| Crystal | Space group | Functional | Formation energy per atom [eV atom⁻¹] |
|---|---|---|---|
| PdAs | Pm-3m | r²SCAN | -0.1 |
| LaMgNSe | P3m1 | r²SCAN | -1.6 |
| SbB3O6 | C2 | r2SCAN+rVV10 | -2.3 |
| Zr2AlC MAX phase | P63/mmc | PBE | -0.7 |